## Li3Rh2NpSe6 (C2/m)
r²SCAN results
formation energy per atom: -1.12 eV atom⁻¹

## I6 K5 Na1 (C2/m)
r2SCAN+rVV10 results
formation energy per atom: -1.65 eV atom⁻¹

## Br5 Cl2 Cs3 Ge2 (I4/mmm)
r2SCAN+rVV10 results
formation energy per atom: -1.45 eV atom⁻¹

## K3 Pu3 S8 Te1 (R-3m)
r2SCAN+rVV10 results
formation energy per atom: -1.57 eV atom⁻¹

## RbNaHg4 (P6/mmm)
r²SCAN results
formation energy per atom: -0.28 eV atom⁻¹

## ordered Rb0.25K0.75TlBr2 (R-3m)
r2SCAN+rVV10 results
formation energy per atom: -1.45 eV atom⁻¹

## Br1 Hg2 P3 (Pbcn)
r²SCAN results
formation energy per atom: -0.23 eV atom⁻¹

## Cd2 Ni1 O6 Te1 (P21/c)
r2SCAN+U results
formation energy per atom: -1.35 eV atom⁻¹

## Ba1 Cl4 Co1 (I41/amd)
r2SCAN+U+rVV10 results
formation energy per atom: -1.94 eV atom⁻¹

## Y2Rh2O7 (Fd-3m)
r²SCAN results
formation energy per atom: -2.32 eV atom⁻¹

## Ce3 N8 Pu1 Sr4 (R-3m)
r²SCAN results
formation energy per atom: -1.38 eV atom⁻¹

## Cl2 F2 Na2 Ni1 (C2/m)
r2SCAN+U results
formation energy per atom: -2.16 eV atom⁻¹